| crystal | symmetry | theory | result |
|---|---|---|---|
| Li2AgScF6 | R3 | r2SCAN + SOC | spin splitting ΔEVB 40 meV; conduction-band spin splitting Δc 0.00 meV |
| tetragonal NaPb₂LaS₄ | I4/mmm | r2SCAN + SOC | spin splitting ΔEVB 0.00 meV; coefficient α of the SOC-induced valence-band spin splitting 0.00 eV Å; conduction-band spin splitting Δc 0.00 meV; spin-splitting coefficient αCB 0.00 eV Å |
| trigonal LiTlThCl₆ | P-31c | r2SCAN + SOC | spin splitting ΔEVB 0.00 meV; coefficient α of the SOC-induced valence-band spin splitting 0.00 eV Å; conduction-band spin splitting Δc 0.00 meV; spin-splitting coefficient αCB 0.00 eV Å |
| rhombohedral LiTl₂SbO₆ | R3 | r2SCAN + SOC | spin splitting ΔEVB 0.00 meV; conduction-band spin splitting Δc 0.00 meV; spin-splitting coefficient αCB 0.07 eV Å |